Calculated properties

GaAl$_3$N$_4$ (gallium aluminum nitride) (space group Cm), -1.5% biaxial strain in the (001) plane, other dimensions held | GGA-PBEsol | hole mass (harmonic mean over directions) 0.691 m_e | energy relative to the unstrained cell 7.490 meV/atom | mean in-plane stress, positive in tension -7.522 GPa